First-principles data

With r2SCAN+rVV10, we obtain for Au adatom on free-standing O-doped 1H-WSe₂ monolayer (one upper-face Se replaced by O) (at the transition state for crossing the sheet) a height above the sheet's mid-plane of -0.71 Å, a Bader charge of Au of -0.30 e, a Hirshfeld moment of Au of 0.04 μB, a net spin moment of 1 μB, a shortest Au-Se distance of 2.38 Å and a shortest Au-W distance of 2.50 Å.
With transition-state theory on rev-vdW-DF2//r2SCAN+rVV10, we obtain for the reaction O-H* + HfCl4 → O-HfCl3* + HCl at a full inhibitor layer of (dimethylamino)trimethylsilane (bound by SiMe3(NMe2) + H* → SiC3H9* + C2H7N; 2.0 per nm²) on β-Si3N4(0001) with 6.0 OH and 6.0 NH per nm² (1.50 nm² cell, gas at 10 Pa) (remark: not checked against measurements; from a constrained structure, not a true saddle; the slab has a lower form; with estimated vibrations) a Arrhenius activation energy of the reaction from the adsorbed state (250 °C) of 1.29 eV, a log10 of the rate constant of the reaction from the adsorbed state in s⁻¹ (250 °C) of -0.9 and a log10 of the reaction probability per collision (250 °C) of -16.0.